Computed values

MgCdZn2Te4 (Amm2, no. 38) was studied in r2SCAN, where its lowest optical phonon at the zone centre (negative if imaginary) equals 11.76 cm⁻¹.